Calculated properties

We ran HSE06 hybrid DFT on ZnTl3AsSe4 (P1) and found that its longest center-to-vertex distance in the Tl coordination polyhedron is 2.719 Å.
We ran r2SCAN meta-GGA on InSeTl (C2/m, monoclinic) (+1% isotropic strain within the (001) plane) and found that its longest center-to-vertex distance in the Tl coordination polyhedron is 3.473 Å.